Simulation summary

* Hf2Si2O5N2 in non-crystalline form, reaction Hf-O + H2 → Hf-H + H-O of one molecule with one Hf-O bond, at one 2.33 Å bond picked as typical, with the attacked Hf bonded to 5 O and 2 N, and the leaving O to 1 Si and 2 Hf at angles of 87° and 108° to the bond, with the molecule beside it, before it reacts: r2SCAN+rVV10 (remark: a learned potential made the glass) distance from the attacked Hf to the leaving O 2.34 Å, distance from the attacked Hf to the molecule's attacking H 3.47 Å, distance from the molecule's attacking H to the transferred H 0.76 Å, distance from the leaving O to the transferred H 1.98 Å
* hydroxylated α-cristobalite SiO2(101) (single silanols, 4.9 OH/nm²), band of the umbrella of CH3 bonded to C (one mode per cell) at the reacting site after the step O-MoCl4* + AlEt3 → O-MoEtCl3* + AlEt2Cl (earlier: MoCl5 binds at O-H and loses Cl as HCl), slab model with a cell area of 1.6 nm²: GGA-PBEsol (remark: not checked against measurements; another conformer than in r2SCAN+rVV10; the product may have lower forms) infrared intensity (per cell, field normal to the surface) 3.8 km/mol
* amorphous In-Zn-O with In:Zn = 2:1, In atom (bonded to 5 O; to 6 O without the defect; 2.61 Å from the defect) at two interstitial H from a split H2 (charge 0; as one H on metal and a hydroxyl; the metals nearest to either H are Zn at 1.8 Å, In at 2.0 Å, Zn at 2.5 Å, In at 2.6 Å and In at 2.6 Å): r²SCAN (remark: not checked against measurements; a learned potential made the glass; with the core hole its sign may differ) initial-state In 1s binding-energy shift (relative to its element's mean in the defect-free film) 0.40 eV, initial-state In 1s binding-energy shift (relative to the same atom without the defect) 0.30 eV
* diamond (carbon), Sn–N defect pair (Sn_{C}–N_{C}), charge -1, Cs symmetry, atom: the defect's N, with 2 C and 1 Sn as neighbours: r²SCAN on-site force constant (stiffest axis, with all other atoms held) 83.2 eV/Å², on-site force constant (middle axis, with all other atoms held) 57.5 eV/Å², on-site force constant (softest axis, with all other atoms held) 16.8 eV/Å²
* 5-layer stack of H-MoTe2 in AbA BcB CaC BcB CaC stacking, atomic planes listed from the bottom, A/B/C for anions and a/b/c for cations: DFT-LDA (remark: not checked against measurements) valence band maximum relative to the vacuum above -5.036 eV, conduction band minimum relative to the vacuum above -4.271 eV
* Nb_Ni in a-Ni50Ta50, mean across local environments, one per site: r²SCAN (remark: this method missed its lab check; a learned potential made the glass; some hops end in hardly any well; only 1 site gave a value; sites were chosen for an easy hop of the host's atom) activation energy of the vacancy hop relative to Ni's own (barrier difference less binding) 0.50 eV
* orthorhombic iridium monosilicide (Pnma, #62), vacancy-assisted Ga migration, substitutional on the Si site, paired with a Si vacancy, b < a < c setting, chemical potentials limited by the elemental phases or spontaneous vacancy formation, competing compounds neglected: PBEsol on r2SCAN geometries (remark: the same calculation in r2SCAN missed its lab check; diffusion in real samples may be far faster) activation energy of diffusion with equilibrium vacancies (Ir-rich) 3.23 eV, activation energy of diffusion with equilibrium vacancies (Si-rich) 4.69 eV
* monoclinic hafnium dioxide (P21/c, #14), S–Lu defect pair (S_{O}–Lu_{Hf}), charge +3, at a 3-fold site of O, C1 symmetry, local vibrational mode: the 2nd highest of 2, mainly a stretch of O-S: r²SCAN (remark: may lie within the host's longitudinal optical band) share of the mode's kinetic energy (on an O 1.60 Å from the defect's S) 0.59, share of the mode's kinetic energy (on the defect's S) 0.28, share of the mode's kinetic energy (on an O 1.57 Å from the defect's S) 0.04
* (100) surface of Si0.5Ge0.5 whose dimers each carry OH on silicon and H on germanium, on alternate sides of the row, etch step (*Ge)2(*GeH)Si(OH) + HF(g) + HF(g) → (*Ge)2SiF(OH) + *GeH2 + HF(g) (HF breaking the Si-Ge dimer bond, with a second HF as the proton's relay), Si site, starting coordination 1 O (1.66 Å) + 3 Ge (2.39, 2.39, 2.46 Å), rupture of the 2.46 Å bond, lateral cell area 1.22 nm²: HSE06-D3(BJ)//r2SCAN+rVV10 (remark: its k-points omit Γ, so the gap may be too wide; one random arrangement of the alloy) calculated gap of the thin slab with its surface states (before the step) 1.89 eV, highest occupied level of the slab (before the step, relative to vacuum) -4.98 eV, lowest unoccupied level of the slab (before the step, relative to vacuum) -3.10 eV, calculated gap of the thin slab with its surface states (after the step, with any gaseous product gone) 1.93 eV, highest occupied level of the slab (after the step, with any gaseous product gone, relative to vacuum) -5.01 eV, lowest unoccupied level of the slab (after the step, with any gaseous product gone, relative to vacuum) -3.08 eV
* monoclinic ZrO2 (P21/c), interstitial N, net spin 0 μB at charge +3 and 1 μB at charge +2: r2SCAN + one-dimensional multiphonon theory with HSE06 coupling (remark: the host also self-traps holes; the repulsion is overstated; such values missed their lab check badly, and real capture can be far faster) direct multiphonon capture cross-section at 300 K (hole capture at charge +2) 4.7e-21 cm²
* TiSi2(001) (Strukturbericht C54, clean surface), Zn atom (bonded to 2 C, and to 2 Si and 2 Ti of the surface) of intact adsorbed ZnMe2, coverage = 0.64/nm2: r2SCAN+rVV10 (remark: the thin slab distorts; the surface is metastable, as it has a lower form) bond length Zn-C 2.03 Å, bond length Zn-Si (to the surface) 2.43 Å, bond length Zn-Ti (to the surface) 2.77 Å, height above the adsorbate-free surface's top heavy atom 1.7 Å
* reaction NH3* + F* → NH2* + HF* on Al-terminated NiAl(100): rev-vdW-DF2 (remark: this method missed its lab check; a lower minimum lies just before the saddle; a reactant or product has no intact minimum) activation barrier from the separately adsorbed reactants 1.78 eV
* elemental silicon, N–B defect pair (N_{Si}–B_{Si}), M_tot = 0 μ_B at q = 0, M_tot = 1 μ_B at q = -1: DD-r2SCAN (remark: such barriers missed their lab check, and real ones can be far lower) classical capture barrier from the configuration-coordinate curves (electron capture at charge 0) 0.36 eV, Marcus capture barrier (electron capture at charge 0) 0.12 eV, Marcus capture barrier (hole capture at charge -1) 2.18 eV
* metathesis reaction Mo(CH2CHCH2)4 + Al(CH3)3 → Mo(CH2CHCH2)3(CH3) + Al(CH2CHCH2)(CH3)2 in the gas phase: transition-state theory with Eckart tunneling on PW6B95-D3(BJ)//ωB97X-D3(BJ) (remark: not checked against measurements; part of the path wasn't followed, so the barrier may be higher) log10 of the rate constant in cm³ molecule⁻¹ s⁻¹ (100 °C, high-pressure limit) -25.6, log10 of the rate constant in cm³ molecule⁻¹ s⁻¹ (200 °C, high-pressure limit) -23.3, log10 of the rate constant in cm³ molecule⁻¹ s⁻¹ (300 °C, high-pressure limit) -21.7, log10 of the rate constant in cm³ molecule⁻¹ s⁻¹ (400 °C, high-pressure limit) -20.5
* N_3≡Si• centre close to the SiO2/Si3N4 interface, 6.8 Å into the amorphous Si3N4 from interface 1, total charge 0, reaction: Si-H → bare Si + H on a nearby anion: r²SCAN (remark: one path at one site in one model; only H's modes are counted, with one too many at the saddle; not checked against measurements) zero-point correction to the forward barrier (with hydrogen) 0.007 eV, zero-point correction to the forward barrier (with deuterium) 0.005 eV, zero-point correction to the reverse barrier (with hydrogen) -0.058 eV, zero-point correction to the reverse barrier (with deuterium) -0.041 eV, zero-point correction to the reaction energy (with hydrogen) 0.065 eV, zero-point correction to the reaction energy (with deuterium) 0.046 eV
* cubic ordered In0.25Al0.75As (P-43m, #215), Ti in an interstitial position, ordered alloy, chemical potentials referenced to the elemental phases: r2SCAN with HSE06 band edges (remark: a lower state may be missing; not checked against measurements) formation energy with Fermi level in mid gap 1.38 eV, most stable charge with Fermi level in mid gap 1 e